With DFT-r2SCAN, we obtain for W at a Σ17(530)[001] STGB of bcc Mo (substituting for Mo 3.6 Å from the boundary plane, one solute atom per 0.87 nm²) (remark: this method missed its lab check) a segregation energy from a substitutional site in bulk Mo (negative if bound) of 0.05 eV.